formula	case	theory	remark	d(Se_attacked–Se_leaving) [Å]	d(Se–S) between the attacked atom and the S from the molecule [Å]	distance between the S of the molecule and the transferred H [Å]	distance between the leaving-group selenium and the transferring hydrogen [Å]
amorphous phase of GeSe2	reaction Se-Se + H2S → Se-SH + H-Se of one molecule with one Se-Se bond, at one 2.34 Å bond picked for a low transition state and for a low product, with the attacked Se bonded to 1 Se and 1 Ge, and the leaving Se to 1 Se and 1 Ge at an angle of 101° to the bond, in the product	r2SCAN+rVV10	a learned potential made the glass	3.21	2.22	5.69	1.48